Calculated properties

amorphous Ga-Zn oxide (Ga:Zn = 1:1), O atom (bonded to 2 Ga and 1 Zn; 3.61 Å from the defect) at an O vacancy with one H 2.5 Å away (charge -1; as H on metal; the missing O was bonded to 1 Ga and 2 Zn; the metals nearest to the vacant site are Ga at 1.6 Å, Zn at 1.7 Å, Zn at 2.2 Å, Ga at 2.9 Å and Ga at 3.3 Å) / LAK on r2SCAN geometries (remark: such values missed their lab check; a learned potential made the glass; metals trap two of the electrons) / C_Q(¹⁷O) -3.59 MHz
amorphous In-Ga-Zn-O (In:Ga:Zn = 5:1:6), O atom (bonded to 2 In and 1 Zn; to 3 In and 1 Zn without the defect; 2.87 Å from the defect) at an O vacancy holding two H (charge +2; as one H on metal and a hydroxyl; the missing O was bonded to 1 In and 2 Zn; nearest metals Zn at 1.9 Å, Zn at 2.0 Å, In at 2.2 Å, Zn at 2.7 Å and Zn at 3.1 Å) / r2SCAN meta-GGA (remark: such values missed their lab check; a learned potential made the glass) / C_Q(¹⁷O) 2.33 MHz / quadrupolar asymmetry 0.15
a-InZnO (In:Zn = 2:1), O atom (bonded to 4 In; 3.06 Å from the defect) at interstitial H (charge -1; as a hydroxyl; nearest metals In at 2.4 Å, In at 2.7 Å, In at 2.7 Å, In at 3.3 Å and In at 3.4 Å) / LAK on r2SCAN geometries (remark: such values missed their lab check; a learned potential made the glass; it may ionize in a larger cell; metals trap two of the electrons, and in HSE06 such forms are almost never as stable as charge +1) / C_Q(¹⁷O) 0.63 MHz
amorphous In-Zn oxide (In:Zn = 1:3), O atom (bonded to 1 In and 2 Zn; to 1 In and 3 Zn without the defect; 3.51 Å from the defect) at an O vacancy (charge 0; the missing O was bonded to 4 Zn; nearest metals Zn at 1.2 Å, Zn at 1.5 Å, Zn at 2.6 Å, Zn at 3.0 Å and Zn at 3.0 Å) / r2SCAN meta-GGA (remark: such values missed their lab check; a learned potential made the glass; it may ionize in a larger cell; includes a lasting rearrangement of the glass; the sign means little, as η is near 1) / C_Q(¹⁷O) -3.76 MHz / quadrupolar asymmetry 0.99
amorphous In-Ga oxide (In:Ga = 1:5), O atom (bonded to 4 Ga; to 3 Ga without the defect; 3.40 Å from the defect) at an O vacancy holding one H (charge +1; as H on metal; the missing O was bonded to 3 Ga; nearest metals Ga at 1.8 Å, Ga at 2.0 Å, Ga at 2.1 Å, Ga at 3.1 Å and Ga at 3.6 Å) / r2SCAN meta-GGA (remark: such values missed their lab check; a learned potential made the glass) / C_Q(¹⁷O) -2.20 MHz / quadrupolar asymmetry 0.89
amorphous In-Ga-Zn-O (In:Ga:Zn = 3:2:1), O atom (bonded to 1 In, 1 Ga and 2 Zn at 1.91 to 2.14 Å), quenched structure 3, no defects / LAK on r2SCAN geometries (remark: such values missed their lab check; a learned potential made the glass) / C_Q(¹⁷O) -1.63 MHz
amorphous In-Ga-Zn-O (In:Ga:Zn = 2:1:3), O atom (bonded to 1 In, 2 Ga and 1 Zn; 2.76 Å from the defect) at interstitial H (charge -1; as a hydroxyl; nearest metals Zn at 2.4 Å, Ga at 2.5 Å, Ga at 2.5 Å, Ga at 2.6 Å and Zn at 3.3 Å) / r2SCAN meta-GGA (remark: such values missed their lab check; a learned potential made the glass; metals trap two of the electrons, and in HSE06 such forms are almost never as stable as charge +1; includes a lasting rearrangement of the glass) / C_Q(¹⁷O) -4.13 MHz / quadrupolar asymmetry 0.66
amorphous In-Ga-Zn-O (In:Ga:Zn = 1:4:1), O atom (bonded to 3 Ga at 1.81 to 2.12 Å), quenched structure 4, no defects / LAK on r2SCAN geometries (remark: such values missed their lab check; a learned potential made the glass) / C_Q(¹⁷O) 2.89 MHz
amorphous In-Ga-Zn-O (In:Ga:Zn = 2:3:1), O atom (bonded to 1 In, 1 Ga and 1 Zn at 1.83 to 2.09 Å), quenched structure 6, no defects / r2SCAN with semicore states (remark: such values missed their lab check; a learned potential made the glass) / C_Q(¹⁷O) 4.48 MHz
a-InGaO (In:Ga = 2:1), O atom (bonded to 4 In; 2.94 Å from the defect) at an O vacancy holding one H (charge +1; as H on metal; the missing O was bonded to 4 In; nearest metals In at 2.0 Å, In at 2.2 Å, In at 2.3 Å, In at 2.6 Å and In at 3.6 Å) / HSE06 on r2SCAN geometries (remark: such values missed their lab check; a learned potential made the glass) / C_Q(¹⁷O) -1.91 MHz
a-GaZnO (Ga:Zn = 2:1), O atom (bonded to 3 Ga; 3.04 Å from the defect) at an O vacancy (charge +2; the missing O was bonded to 3 Ga; nearest metals Ga at 2.0 Å, Ga at 2.5 Å, Ga at 3.1 Å, Ga at 3.5 Å and Ga at 3.5 Å) / r2SCAN meta-GGA (remark: such values missed their lab check; a learned potential made the glass) / C_Q(¹⁷O) 6.28 MHz / quadrupolar asymmetry 0.53
amorphous Ga-Zn oxide (Ga:Zn = 5:1), O atom (bonded to 2 Ga and 1 Zn; to 3 Ga and 1 Zn without the defect; 3.19 Å from the defect) at interstitial H (charge +1; as a hydroxyl; nearest metals Ga at 2.4 Å, Ga at 2.4 Å, Ga at 2.6 Å, Zn at 2.7 Å and Zn at 3.1 Å) / HSE06 on r2SCAN geometries (remark: such values missed their lab check; a learned potential made the glass) / C_Q(¹⁷O) 4.48 MHz